With DFT-r2SCAN, we obtain for Sr3UZr2N6 (C2/m) a formation energy from the elements of -1.54 eV atom⁻¹.
With DFT-r2SCAN, we obtain for CaBiO3 (C2/m) a formation energy from the elements of -1.96 eV atom⁻¹.